Task: estimate the HSE06 result for Sc₃SbSe₆ (C2/m).
Answer: E_form -1.5 eV/atom

Q: What does Ziman's formula (on r2SCAN's electron-phonon coupling, with PBEsol's spin-orbit correction) give for Lu3As2Se (Immm) (spin-orbit: if heavy)?
A: The relative increase in electron-phonon resistivity with temperature at 300 K in r²SCAN (spin-orbit correction included, if any) is 0.355 % per K.

Task: estimate the r2SCAN result for ZnSi₂CN₂ (I4̄m2).
Answer: high-frequency dielectric constant ε∞ (r2SCAN) 5.35

Task: estimate the r2SCAN result for Pd₈SiS (P4̄).
Answer: bulk modulus K 163 GPa

Q: What does r2SCAN give for Ni₃CuBe₄ (Im3̄m)?
A: The lowest principal value of ρe-ph at 300 K from the r2SCAN functional is 8.45 uOhm cm, the maximum-to-minimum directional resistivity ratio from the r²SCAN functional is 1.00, the phonon-limited resistivity at 77 K from the Ziman formula (r2SCAN) is 0.87 uOhm cm, the temperature coefficient of the phonon-limited resistivity at 300 K is 0.419 % per K, the Drude relaxation time at 300 K (r2SCAN) is 17.4 fs and the Drude plasma frequency calculated with r2SCAN is 5.77 eV.

Q: What does revTPSS give for MgTcC2 (R-3m)?
A: The E_form is 0.4 eV/atom.

Q: What does r2SCAN give for orthorhombic Cu₃Ge?
A: The charge-current spin polarization Pj (majority spin positive) is 0.00 %, the smallest unscreened plasma frequency for any polarisation direction is 6.21 eV, the maximum plasma frequency over all directions is 7.64 eV, the resistivity–mean free path product is 9.9 10⁻¹⁶ Ω m², the product of bulk resistivity and mean free path along the most favourable axis is 8.6 10⁻¹⁶ Ω m² and the ρλ along the worst axis is 11.5 10⁻¹⁶ Ω m².

Q: What does r2SCAN+U+rVV10 give for Ni₆CrO₈ (Fm3̄m)?
A: The mean atomic volume is 10 Å3/atom.

Task: estimate the Meep, on r2SCAN with the gap of HSE06 result for TiSi₂N₄ (P6₃/mmc).
Answer: WGP ER (λ = 193 nm) 35.6 dB and transmission of the wire grid at 193 nm 17 %

Task: estimate the r2SCAN result for 3C-SiC (F4̄3m).
Answer: static relative permittivity 10
As measured, SiC (F-43m) has a static permittivity of 9.7 (3C, 298 K).

Task: estimate the r2SCAN result for TaO₂ (Pca2₁).
Answer: charge-current spin polarization Pj (majority spin positive) 0.00 %, smallest unscreened plasma frequency for any polarisation direction 0.66 eV, maximum plasma frequency over all directions 1.20 eV, resistivity–mean free path product 67.1 10⁻¹⁶ Ω m², product of bulk resistivity and mean free path along the most favourable axis 51.4 10⁻¹⁶ Ω m² and ρλ along the worst axis 122.2 10⁻¹⁶ Ω m²

Task: estimate the r2SCAN+U result for TiTaVO6 (P42nm).
Answer: E_form -3.1 eV/atom